With PBE, we obtain for SrPd4Sn2 (I4/mcm) a formation energy of -0.7 eV atom⁻¹.

With HSE06, we obtain for Mg(OH)2·H2O (P1) a theoretical energy band gap of 5.9 eV.

Calculations on ScPtCd2 (Cmcm) with r2SCAN yield a density of 9.66 g/cc, a formation energy with respect to competing phases of 52 meV/atom, a cohesive energy per atom of 3.57 eV atom⁻¹ and a total DOS at the Fermi energy of 0.42 per eV per atom.

With r2SCAN+rVV10, we obtain for K2Ag2SiTe4 (Ibam) a magnetic moment of 0.0 Bohr magnetons per atom.

With HSE06, we obtain for K2Sn2BiSb (P3m1) a magnetic moment of 0.0 Bohr magnetons per atom.

Calculations on U2OsSi (I4/mmm) (non-spin-polarized) with r2SCAN yield a formation energy of -0.2 eV atom⁻¹.

With r2SCAN, we obtain for RbCaAsO4 (Cmcm) a magnetic moment of 0.0 Bohr magnetons per atom.

Calculations on CsCdAs (P63/mmc) (start: r²SCAN) with G0W0 from r2SCAN yield a minimum direct gap from r²SCAN-based G₀W₀ of 0.45 eV and an Eg,dir − Eg (G0W0 on r2SCAN) of 0.00 eV.